First-principles data

rhombohedral Mg2ZnAl3 [R-3m, No. 166] by r2SCAN meta-GGA -> reflectance at a wavelength of 450 nm 84 %, reflectance at a wavelength of 550 nm 82 %, reflectance at a wavelength of 633 nm 80 %, reflectance at a wavelength of 650 nm 80 %
tetragonal TiNbGe [P4/nmm, No. 129] by r2SCAN meta-GGA -> reflectance at a wavelength of 450 nm 53 %, reflectance at a wavelength of 550 nm 50 %, reflectance at a wavelength of 633 nm 52 %, reflectance at a wavelength of 650 nm 53 %
hexagonal Zr2As [P-62m, No. 189] by r2SCAN meta-GGA -> reflectance at a wavelength of 450 nm 41 %, reflectance at a wavelength of 550 nm 62 %, reflectance at a wavelength of 633 nm 64 %, reflectance at a wavelength of 650 nm 65 %
orthorhombic LiSr2Si3 [Fddd, No. 70] by r2SCAN meta-GGA -> reflectance at a wavelength of 450 nm 40 %, reflectance at a wavelength of 550 nm 37 %, reflectance at a wavelength of 633 nm 36 %, reflectance at a wavelength of 650 nm 36 %
monoclinic TiIrIn [C2/m, No. 12] by r2SCAN meta-GGA -> reflectance at a wavelength of 450 nm 48 %, reflectance at a wavelength of 550 nm 50 %, reflectance at a wavelength of 633 nm 52 %, reflectance at a wavelength of 650 nm 52 %
PtAg3 [C2/m] by r2SCAN meta-GGA -> reflectance at a wavelength of 450 nm 54 %, reflectance at a wavelength of 550 nm 57 %, reflectance at a wavelength of 633 nm 61 %, reflectance at a wavelength of 650 nm 62 %
hexagonal Y3Mg3PtCuAu [P-6, No. 174] by r2SCAN meta-GGA -> reflectance at a wavelength of 450 nm 55 %, reflectance at a wavelength of 550 nm 61 %, reflectance at a wavelength of 633 nm 63 %, reflectance at a wavelength of 650 nm 63 %
hexagonal LaAu2Zn3 [P6/mmm, No. 191] by r2SCAN meta-GGA -> reflectance at a wavelength of 450 nm 51 %, reflectance at a wavelength of 550 nm 67 %, reflectance at a wavelength of 633 nm 67 %, reflectance at a wavelength of 650 nm 68 %
orthorhombic Mg8Pt2Ag [Imm2, No. 44] by r2SCAN meta-GGA -> reflectance at a wavelength of 450 nm 72 %, reflectance at a wavelength of 550 nm 75 %, reflectance at a wavelength of 633 nm 71 %, reflectance at a wavelength of 650 nm 71 %
orthorhombic ordered SrMg0.5Zn0.5Cu [Ibam, No. 72] by r2SCAN meta-GGA -> reflectance at a wavelength of 450 nm 60 %, reflectance at a wavelength of 550 nm 75 %, reflectance at a wavelength of 633 nm 72 %, reflectance at a wavelength of 650 nm 71 %
tetragonal MgVNi2 [P4/mmm, No. 123] by r2SCAN meta-GGA -> reflectance at a wavelength of 450 nm 53 %, reflectance at a wavelength of 550 nm 54 %, reflectance at a wavelength of 633 nm 52 %, reflectance at a wavelength of 650 nm 52 %
SrLa3Co [Cmmm] by r2SCAN meta-GGA -> reflectance at a wavelength of 450 nm 56 %, reflectance at a wavelength of 550 nm 57 %, reflectance at a wavelength of 633 nm 55 %, reflectance at a wavelength of 650 nm 55 %
Ba2Ag6Zn3 [P-62m] by r2SCAN meta-GGA -> reflectance at a wavelength of 450 nm 67 %, reflectance at a wavelength of 550 nm 67 %, reflectance at a wavelength of 633 nm 70 %, reflectance at a wavelength of 650 nm 69 %
orthorhombic Ba2GaSn3 [Pmm2, No. 25] by r2SCAN meta-GGA -> reflectance at a wavelength of 450 nm 41 %, reflectance at a wavelength of 550 nm 45 %, reflectance at a wavelength of 633 nm 45 %, reflectance at a wavelength of 650 nm 45 %
orthorhombic V2C [Pbcn, No. 60] by r2SCAN meta-GGA -> reflectance at a wavelength of 450 nm 53 %, reflectance at a wavelength of 550 nm 56 %, reflectance at a wavelength of 633 nm 57 %, reflectance at a wavelength of 650 nm 57 %
orthorhombic Sr3Mg9Ag2 [Immm, No. 71] by r2SCAN meta-GGA -> reflectance at a wavelength of 450 nm 66 %, reflectance at a wavelength of 550 nm 74 %, reflectance at a wavelength of 633 nm 77 %, reflectance at a wavelength of 650 nm 77 %